First-principles data

compound	case	method	remark	result
Zn at the Σ27 (115)[1-10] symmetric tilt grain boundary in fcc Cu	one solute atom per 1.00 nm²	RPBE	only its sign in r2SCAN was checked against measurements	change in ideal work of separation per segregant atom, Rice-Wang thermodynamic model, segregant at its most favourable site on either fracture surface (negative if embrittling) -0.19 eV
Li impurity at the Σ9 (114)[1-10] symmetric tilt grain boundary in body-centered cubic Mo	areal solute density 1/0.84 nm⁻²	RPBE	only its sign in r2SCAN was checked against measurements	change in ideal work of separation per segregant atom, Rice-Wang thermodynamic model, segregant at its most favourable site on either fracture surface (negative if embrittling) -1.33 eV
C replacing Si at the coincidence interface between Si-terminated NiSi2(111) and Si-terminated 3C-SiC(111)	area per solute 1.13 nm², supercell with 9:13 surface cells, rotation angle 13.9°, in-plane strains in SiC of 2.9% and 2.9%	RPBE	the same calculation in r2SCAN missed its lab check; an idealized interface, with no sites tried inside the SiC; the conductor would break within itself first	free-surface minus interface segregation energy per solute atom (Rice-Wang, negative = embrittling), with the solute on the NiSi2 fracture surface 1.28 eV
Sb_Si at the coincidence interface of tetragonal MoSi2(110) with wurtzite AlN(000-1) terminated by N	area per solute 0.71 nm², supercell with 4:9 surface cells, rotation angle 0.1°, in-plane strains in AlN of -2.8% and -3.1%	RPBE	the same calculation in r2SCAN missed its lab check; an idealized interface, with no sites tried inside the AlN; may depend strongly on the coverage; the conductor would break within itself first; the fracture surfaces are metastable; includes a transfer of charge that parted faces wouldn't have	free-surface minus interface segregation energy per solute atom (Rice-Wang, negative = embrittling), with the solute on the AlN fracture surface -4.25 eV
Ni-site Mn at the commensurate NiAl(110)/3C-SiC(111) heterointerface, Si-terminated on the SiC side	area per solute 1.16 nm², supercell with 10:14 surface cells, rotation angle 10.9°, in-plane strains in SiC of 1.4% and -0.6%	GGA-PBEsol	the same calculation in r2SCAN missed its lab check; an idealized interface, with no sites tried inside the SiC	free-surface minus interface segregation energy per solute atom (Rice-Wang, negative = embrittling), with the solute on the NiAl fracture surface 0.82 eV
Ru substituting for W at the tetragonal WSi2(110)/N-terminated TiN(111) coincidence interface	area per solute 0.71 nm², supercell with 4:9 surface cells, rotation angle 0.2°, in-plane strains in TiN of 1.2% and 0.4%	RPBE	the same calculation in r2SCAN missed its lab check; an idealized interface, with no sites tried inside the TiN; the fracture surfaces are metastable	free-surface minus interface segregation energy per solute atom (Rice-Wang, negative = embrittling), with the solute on the WSi2 fracture surface -0.31 eV
Mg substituting for Ir at the Σ5 (310)[001] symmetric tilt grain boundary in IrAl with the CsCl structure	areal solute density 1/0.85 nm⁻²	r²SCAN	not checked against measurements	Rice-Wang ΔW_sep per solute, no solute migration to a better surface site after cleavage (< 0 embrittling) -1.45 eV; solute-induced change in work of separation, without solute migration to a more stable surface site -0.27 J/m²; ΔE_seg,surf vs substitutional site in bulk IrAl, as-cleaved solute position, negative if bound -2.51 eV
Ti substituting for Sc at the coincidence interface of Al3Sc(111) with Ru(0001)	one solute atom per 0.87 nm², matched at 3:13 surface cells, rotated by 16.1°, Ru strained by 2.7% and 2.7%	GGA-PBEsol	the same calculation in r2SCAN missed its lab check; an idealized interface, with no sites tried inside the Ru; the conductor would break within itself first	free-surface minus interface segregation energy per solute atom (Rice-Wang, negative = embrittling), with the solute on the Al3Sc fracture surface 0.10 eV